Task: estimate the PBEsol result for ordered Al0.25In0.25Ga0.5Sb (space group Pm) (3 + 3 superlattice).
Answer: In–neighbour distance averaged over the 4 closest atoms 2.789 Å and Al–neighbour distance averaged over the 4 closest atoms 2.659 Å

Q: What does PBEsol give for InGaAl2As3Sb (space group P1) (1 + 1 superlattice)?
A: The In–neighbour distance averaged over the 4 closest atoms is 2.665 Å.

Q: What does PBE give for ordered In0.5Ga0.5P0.5As0.5 (space group Pm) (1 + 1 superlattice)?
A: The In–neighbour distance averaged over the 4 closest atoms is 2.603 Å and the Ga–neighbour distance averaged over the 4 closest atoms is 2.467 Å.